Simulation summary

DFT (PBE) gives indium-site cadmium (site 2 of 2) in monoclinic ordered In2S2.5Se0.5 (#5) (on 1 of 16 sublattice sites) (remark: doubtful) a net spin moment of the cell of 0.000 μB and a largest spin moment on one atom of 0.000 μB.

r2SCAN+rVV10 predicts that germanium-site aluminum in hexagonal ordered Ge1.5Si1.5N4 (#174) (16.7% Al substitution) (remark: doubtful: the moment doesn't fit the electron count, so bands are partly filled on this k-mesh) has a net spin moment of the cell of 0.778 μB and a largest spin moment on one atom of 0.242 μB.

DFT (PBE) predicts that a neutral aluminum-on-arsenic antisite defect (site 3 of 5) in orthorhombic Al8As7Bi (#25) (calculated in a cell of 32 atoms) (remark: doubtful: the moment doesn't fit the electron count, so bands are partly filled on this k-mesh) has a net spin moment of the cell of 0.666 μB and a largest spin moment on one atom of 0.046 μB.

PBE+D3 gives a neutral N vacancy (site 1 of 2) in beta-Sn3N4 (P63/m) (28-atom cell) (remark: doubtful) a net spin moment of the cell of 0.175 μB and a largest spin moment on one atom of 0.020 μB.

DFT (PBEsol) predicts that the neutral magnesium vacancy in monoclinic ordered Mg0.25Cd0.5Zn0.25S (#6) (biaxial ε∥ = -1.2% in (001) ∥ {10-10}_hex of the parent lattice, cell size 32 atoms) (remark: doubtful: the moment doesn't fit the electron count, so bands are partly filled on this k-mesh) has a net spin moment of the cell of 0.656 μB and a largest spin moment on one atom of 0.079 μB.

DFT (r2SCAN) gives strontium-site silver in rhombohedral SrCdF4 (#166) (on 1 of 4 sublattice sites) a net spin moment of the cell of 1 μB and a largest spin moment on one atom of 0.603 μB.

PBE+D3 gives the neutral bromine vacancy in NaCl-type lithium bromide (calculated in a cell of 54 atoms) a net spin moment of the cell of 1 μB and a largest spin moment on one atom of 0.007 μB.

DFT (r2SCAN) predicts that oxygen-site nitrogen (next to 2 Sb) in monoclinic TaSbO5 (#6) (on 1 of 20 sublattice sites) has a net spin moment of the cell of 1 μB and a largest spin moment on one atom of 0.726 μB.

DFT (PBE) predicts that Mg substituting for Zn (site 3 of 3) in CoZn3O4 (Pm) (1 in 12) has a net spin moment of the cell of 0.000 μB and a largest spin moment on one atom of 2.448 μB.

DFT (PBE) gives indium-site mercury in a sheet of ordered In0.25Ga0.75Se (on 1 of 4 sublattice sites) (remark: doubtful) a net spin moment of the cell of 0.500 μB and a largest spin moment on one atom of 0.034 μB.

DFT (PBE) gives the neutral tin vacancy (site 3 of 3) in orthorhombic ordered Sn0.75Ge0.25O2 (#47) (calculated in a cell of 24 atoms) a net spin moment of the cell of 3.974 μB and a largest spin moment on one atom of 0.313 μB.

DFT (PBE) predicts that sulfur-site phosphorus (6-fold site) in a sheet of GeBi2S2Te2 (on 1 of 8 sublattice sites) (remark: doubtful: the moment doesn't fit the electron count, so bands are partly filled on this k-mesh) has a net spin moment of the cell of 0.627 μB and a largest spin moment on one atom of 0.046 μB.

DFT (r2SCAN) predicts that the neutral arsenic vacancy (site 4 of 5) in trigonal In6PAs5 (#156) (calculated in a cell of 36 atoms) (remark: doubtful: the moment doesn't fit the electron count, so bands are partly filled on this k-mesh) has a net spin moment of the cell of 0.875 μB and a largest spin moment on one atom of 0.065 μB.

DFT (PBEsol) predicts that a neutral oxygen interstitial in rhombohedral manganese monosulfide (#166) (calculated in a cell of 28 atoms) (remark: doubtful: the moment doesn't fit the electron count, so bands are partly filled on this k-mesh) has a net spin moment of the cell of 1.565 μB and a largest spin moment on one atom of 3.972 μB.

PBE+D3(BJ) predicts that Zn substituting for Al (site 3 of 4) in Al4TeSeS2 (P3m1) (1 in 16) (remark: doubtful: the moment doesn't fit the electron count, so bands are partly filled on this k-mesh) has a net spin moment of the cell of 0.556 μB and a largest spin moment on one atom of 0.077 μB.

r2SCAN+rVV10 predicts that nitrogen-site oxygen in tetragonal rhenium nitride tetrachloride (#79) (on 1 of 4 sublattice sites) has a net spin moment of the cell of 1 μB and a largest spin moment on one atom of 0.726 μB.